Calculated properties

free-standing HfO2 slab (parent phase: monoclinic P21/c, orientation: (010), cation layers: 6), biaxially strained by +3%, no adsorbates by r²SCAN+rVV10 (remark: not checked against measurements) -> cation layer 1–2 spacing (surface layer = 1, avg. of both sides) 2.321 Å, cation layer 2–3 spacing (surface layer = 1, avg. of both sides) 2.587 Å, cation layer 3–4 spacing (surface layer = 1, avg. of both sides) 2.509 Å
unsupported 8-cation-layer Hf0.5Zr0.5O2 (100) slab cleaved from the tetragonal P42/nmc phase, indexed using lattice parameters 3.6, 3.6 and 5.2 Å, alternating planes of hafnium and zirconium, uptake of 2 H2O per 37 Å² cell on each face by r²SCAN+rVV10 (remark: not checked against measurements) -> cation layer 1–2 spacing (surface layer = 1, avg. of both sides) 1.482 Å, cation layer 2–3 spacing (surface layer = 1, avg. of both sides) 2.008 Å, cation layer 3–4 spacing (surface layer = 1, avg. of both sides) 1.676 Å, cation layer 4–5 spacing (surface layer = 1, avg. of both sides) 1.892 Å
vacuum-separated ZrO2 (111) slab containing 5 cation planes and constructed from the non-centrosymmetric orthorhombic structure (space group Pca2_1), polar axis along c, 2 O per surface replaced by 2 F each, per 46 Å² cell by r²SCAN+rVV10 (remark: not checked against measurements; it may have no barrier to the lower form; only metastable) -> distance between cation planes 1 and 2, counting from the positively polarised side 3.030 Å, distance between cation planes 2 and 3, counting from the positively polarised side 3.003 Å, distance between cation planes 3 and 4, counting from the positively polarised side 2.996 Å, distance between cation planes 4 and 5, counting from the positively polarised side 3.006 Å